[PBEsol] rutile cell of 8 TiO2 formula units with substitution of 1 Al for Ti and 1 Cl for O, lowest-energy configuration in the search, zero-stress geometry, symmetry Cm (remark: not checked against measurements): ω_min of the optical phonons at Γ (24-atom cell, nonanalytic term excluded) = 62 1/cm, highest Γ-point optical phonon frequency (24-atom cell, without LO-TO splitting) = 790 1/cm
[PBEsol] superlattice built from repeated rutile TiO2/SnO2 (100) bilayers, 1 and 1 cation planes in turn, stress-free, space group Cmm2 (remark: not checked against measurements): ω_min of the optical phonons at Γ (24-atom cell, nonanalytic term excluded) = 52 1/cm, highest Γ-point optical phonon frequency (24-atom cell, without LO-TO splitting) = 769 1/cm
[PBEsol] Zr-substituted anatase TiO2 (1 Zr on Ti sites per 8 formula units), (101)-oriented film under +2% biaxial strain, space group P1 (remark: not checked against measurements): ω_min of the optical phonons at Γ (24-atom cell, nonanalytic term excluded) = 52 1/cm, highest Γ-point optical phonon frequency (24-atom cell, without LO-TO splitting) = 811 1/cm
[PBEsol] SrSnO3 perovskite, epitaxial (001) film, in-plane biaxial strain of +1%, orthorhombic Pnma (remark: not checked against measurements): ω_min of the optical phonons at Γ (20-atom cell, nonanalytic term excluded) = 90 1/cm, highest Γ-point optical phonon frequency (20-atom cell, without LO-TO splitting) = 699 1/cm